DFT results

formula  symmetry  functional  result
Cd3Al2Si3O12  Ia-3d  r²SCAN  non-SOC r2SCAN band gap 3.88 eV
ClEuH2O2  P21/m, #11  r²SCAN  minimum O–H interatomic distance 0.97 angstrom; minimum Eu–O interatomic distance 2.37 angstrom; minimum H–Cl interatomic distance 2.51 angstrom
Cu4Ga3  R-3  r²SCAN  absorptive part of the interband relative permittivity at 0.5 eV 93; absorptive part of the interband relative permittivity at 0.75 eV 52; absorptive part of the interband relative permittivity at 1 eV 47; absorptive part of the interband relative permittivity at 1.25 eV 47; absorptive part of the interband relative permittivity at 1.5 eV 38; absorptive part of the interband relative permittivity at 2 eV 26
AlCo8Fe4Si3  R-3m, #166  r²SCAN  saturation magnetisation μ_0M_s 1.51 T; electron spin polarisation at εF 99 %